Computed values

Compound  Space group  System  Method  Remark  Result  experimental value
Al2 Br1 Cl1 S2  Cm, no. 8  neutral Br vacancy, 36 atoms/cell  DSH  -  calculated width of the largest electronic gap close to EF 3.524 eV; calculated gap between the highest occupied and lowest unoccupied levels 3.524 eV; net spin magnetisation per cell 1 μB; maximum local spin moment 0.272 μB  -
Al1 In1 P1 Sb1  Pmc2₁, no. 26  -  HSE06  -  calculated width of the largest electronic gap close to EF 1.095 eV; calculated gap between the highest occupied and lowest unoccupied levels 1.095 eV  -
Ge1 Si4  I4₁/a, no. 88  neutral Ge vacancy, 40 atoms/cell  r2SCAN+SOC  -  calculated width of the largest electronic gap close to EF 0.349 eV; calculated gap between the highest occupied and lowest unoccupied levels 0.000 eV  Si0.8Ge0.2 (alloy, amorphous): optical gap = 1.62 eV (film, hydrogenated (a-Si1-xGex:H), glow discharge)
Ba3Cr2S6  R-3c  neutral Cr vacancy (site 2 of 2), 44-atom cell  DD-RSH-CAM  not the ground state  calculated width of the largest electronic gap close to EF 1.771 eV; net spin magnetisation per cell 18 μB; maximum local spin moment 3.217 μB  -
S1 Se3 Si2  Cm, no. 8  Se-site I (site 1 of 3), 1 out of 24  r2SCAN+D3(BJ)  -  calculated width of the largest electronic gap close to EF 1.657 eV; calculated gap between the highest occupied and lowest unoccupied levels 0.357 eV  -
eldfellite (NaFeS₂O₈)  -  neutral H at an interstitial site, 36 atoms/cell  GAM  not the ground state  calculated width of the largest electronic gap close to EF 1.255 eV; calculated gap between the highest occupied and lowest unoccupied levels 0.000 eV  -
MgCd2Zn3Te6  Pm  -  AK13  -  calculated width of the largest electronic gap close to EF 2.029 eV; calculated gap between the highest occupied and lowest unoccupied levels 2.029 eV  -
Ag2SiS3  Cc  -  evGW@r2SCAN  -  calculated width of the largest electronic gap close to EF 2.530 eV; calculated gap between the highest occupied and lowest unoccupied levels 2.530 eV  -
Mg1 Te7 Zn6  R3m, no. 160  neutral Te-on-Zn antisite defect (site 6 of 6), 42 atoms/cell  r2SCAN  -  calculated width of the largest electronic gap close to EF 1.015 eV; calculated gap between the highest occupied and lowest unoccupied levels 1.015 eV  -
α-trizinc diphosphide  -  Zn-site Mo (site 3 of 3), 1 out of 24  r2SCANh  -  calculated width of the largest electronic gap close to EF 0.444 eV; calculated gap between the highest occupied and lowest unoccupied levels 0.444 eV  undoped Zn3P2 (P42/nmc): band gap = 1.5 eV
LaCoO3  R-3c  -  DD-r2SCANH  -  calculated width of the largest electronic gap close to EF 1.858 eV; calculated gap between the highest occupied and lowest unoccupied levels 1.858 eV  band gap = 0.8 eV (perovskite, approximate value)
MgAl2O4  Cmcm  Au substituting for Mg, 1 in 10  LDA  -  calculated width of the largest electronic gap close to EF 2.670 eV; calculated gap between the highest occupied and lowest unoccupied levels 0.452 eV  -